First-principles data

Task: estimate the PBEsol ΔSCF on r2SCAN+rVV10 geometries result for a Cl atom (bonded to Al) of intact adsorbed AlCl3 on low quartz SiO₂(10-10) with 7.6 vicinal hydroxyls per nm² (coverage 0.76 per nm²) (remark: its lab check passed, but had no case like this).
Answer: EB(Cl 2p3/2) (adsorbate-free surface E_vac = 0, calibrated to one experimental line) 204.77 eV